Compound & Space group & System & Functional & Remark & Result \\
\hline
Y166 & P6/mmm & - & optB88-vdW & doubtful: the average over energy may be far from the value at the Fermi level itself, and can even change the other way & density of states within about 0.4 eV of the Fermi level 0.584 states/eV per atom; spin polarisation near the Fermi level -9.27 % \\
WNbS3Te & P-6m2 & -2.4% uniaxial strain along [11-20] & PBE+D3(BJ) & - & density of states within about 0.4 eV of the Fermi level 0.377 states/eV per atom; energy relative to the unstrained cell 5.875 meV/atom; uniaxial stress, positive in tension -3.979 GPa \\
La$_2$Pd$_2$ZnSn & Pc & +2.4% biaxial strain in the (100) plane & r²SCAN & - & density of states within about 0.4 eV of the Fermi level 0.616 states/eV per atom; energy relative to the unstrained cell 5.045 meV/atom; mean in-plane stress, positive in tension 0.492 GPa \\
Be$_3$MnAu$_3$Hg & R3 & +3% biaxial strain in the (0001) plane, other dimensions held & GGA-PBEsol & - & density of states within about 0.4 eV of the Fermi level 0.353 states/eV per atom; largest spin moment on one atom 3.792 μB; mean in-plane stress, positive in tension 7.213 GPa \\
WRe$_2$O$_9$ & P4/mmm & - & WC & - & density of states within about 0.4 eV of the Fermi level 0.158 states/eV per atom \\
Mn$_3$PdN antiperovskite & - & spins ferromagnetic & r²SCAN & - & density of states within about 0.4 eV of the Fermi level 0.507 states/eV per atom; spin polarisation near the Fermi level -46.34 %; largest spin moment on one atom 3.613 μB \\
TaNb$_5$P$_6$ & Imm2 & -1.2% biaxial strain in the (010) plane & optB88-vdW & - & density of states within about 0.4 eV of the Fermi level 0.252 states/eV per atom \\
GaAlBSb$_3$ & Cm & - & LDA & - & density of states within about 0.4 eV of the Fermi level 0.300 states/eV per atom \\
Chevrel phase Mo$_6$InS$_8$ & - & -0.75% biaxial strain in the (0001) plane & GFN1-xTB (tight binding) & - & density of states within about 0.4 eV of the Fermi level 0.709 states/eV per atom; energy relative to the unstrained cell 0.757 meV/atom; mean in-plane stress, positive in tension -1.276 GPa \\
Nb$_3$WO$_8$ & Cmmm & +1% biaxial strain in the (010) plane & GGA-PBEsol & - & density of states within about 0.4 eV of the Fermi level 0.461 states/eV per atom; energy relative to the unstrained cell 4.054 meV/atom; mean in-plane stress, positive in tension 6.150 GPa \\
HfW3C2 & P63/mmc & -2% biaxial strain in the (0001) plane & LAK & - & density of states within about 0.4 eV of the Fermi level 0.624 states/eV per atom \\
W$_3$TaS$_6$Se$_2$ & Imm2 & - & r2SCAN+rVV10 & doubtful & density of states within about 0.4 eV of the Fermi level 0.217 states/eV per atom \\